Task: estimate the MACE-MPA-0 (machine-learned potential) result for GeSiTa (P3212) ((11-20) plane strained biaxially by -1%).
Answer: strain energy 4.675 meV atom⁻¹ and half-trace of the in-plane stress tensor (compression negative) -5.039 GPa

Q: What does Stillinger-Weber (force field) give for CdHgS2 (P-4m2)?
A: The V/N is 25.0 Å³ per atom.

Q: What does PET-MAD-S 1.6 (machine-learned potential) give for TiTaNb5Ru7 (Amm2) (+2% uniaxial strain along [100])?
A: The V/N is 15.7 Å³ per atom.

Q: What does mBJ give for InN3Y2 (P-3m1) (remark: doubtful)?
A: The harmonic mean of the directional hole effective masses is 0.534 mₑ.